First-principles data

crystal	symmetry	functional	remark	enthalpy of formation [eV per atom]	experimental value
ordered SnSe0.25Te0.75	R-3m	SevenNet-0 (machine-learned potential)	-	-0.4	-
W4VTa3	P4/mmm	r²SCAN	-	-0.1	-
SnLiAs	R-3m	SOGGA	-	-0.4	-
Mg3CdZn4Te8	P3m1	r²SCAN	-	-0.7	-
PtRu5	P-62m	LDA	-	0.0	-
Cd3SnTe4	I-42m	r²SCAN	-	-0.4	-
AgYS2	P-42_1m	HSE06	-	-1.5	-
AgCo2Zr2	Immm	PET-OMat-S (machine-learned potential)	-	-0.2	-
Cu3PSe4	P-43m	optB86b-vdW	doubtful: it includes the strain energy of another functional's geometry	-0.1	-
CuAlSeTe	I212121	vdW-DF2	-	-0.6	-
ZnAuMg6	I4/mmm	BLYP	-	-0.2	-
Nb5TiSb2	P-4m2	r²SCAN+SOC	-	-0.4	-
ordered Sr0.25Ca0.75O	Pm-3m	PBEsol	-	-2.9	-
NiFe3Zr8	P422	HSE06	-	0.2	-
Sn13C	I-4m2	rVV10	doubtful: it includes the strain energy of another functional's geometry	0.3	-
Sc4C2SSe	P-6m2	r²SCAN	-	-1.5	-
Ba4Se3SI4	C2	PET-OMat-S (machine-learned potential)	-	-1.6	-
L21 Ni2MgSb	-	LDA	-	-0.2	-
VCdO3	Cmcm	PBEsol	-	-1.9	-
Hf2ScB6	P6/mmm	RPA@r²SCAN	-	-1.0	-
Ta2Hf2CN2	Imm2	HSE06	-	-1.1	-
Na2CdCl2Br2	I4/mmm	PBEsol	-	-1.3	-
SnGeTe3	P-31m	rVV10	-	-0.1	-
Pb2MgS3	P3m1	HSE06	-	-0.8	-
Ta2VN3	Cm	LDA	doubtful: it includes the strain energy of another functional's geometry	-1.5	-
CdSiAs2	P-4m2	r²SCAN	-	-0.1	CdSiAs2 (I-42d): formation enthalpy -74.5 kJ/mol
CuAuZr	P-6m2	r²SCAN	-	-0.4	-
ZrCo2Ge2	I4/mmm	PET-OMat-S (machine-learned potential)	-	-0.5	-
RuNbSb half-Heusler	-	HSE06	-	-0.7	-
ordered MgS0.2Te0.8	Imm2	PBEsol	-	-0.9	-
In4AgNi	P4/mmm	HSE06	doubtful: it includes the strain energy of another functional's geometry	-0.1	-
MgNbNi2	P4/mmm	r²SCAN-L	-	-0.2	-